Ir_4 cluster on the clean m-WO3(001) surface, no chemical reaction with the support by GGA-PBEsol (remark: the same calculation in r2SCAN+rVV10 missed its lab check) -> energy of the heaped or upright form less the flat-lying form 0.96 eV
a 2-atom Bi cluster on Si(111), with one CH3 on each top Si atom, unreacted with the surface by r2SCAN+rVV10 (remark: this method missed its lab check) -> energy of the heaped or upright form less the flat-lying form 0.08 eV
Au_4 cluster on α-cristobalite SiO2(101) (2.4 OSiMe3/nm², 2.4 OH/nm²), no chemical reaction with the support by rev-vdW-DF2 (remark: the same calculation in r2SCAN+rVV10 missed its lab check; may include a change of the surface itself; an atom lies within the surface; the flat form isn't level) -> energy of the heaped or upright form less the flat-lying form 0.07 eV
a 4-atom Zn cluster on bare GaN(10-10), unreacted with the surface by r2SCAN+rVV10 (remark: this method missed its lab check) -> energy of the heaped or upright form less the flat-lying form 0.90 eV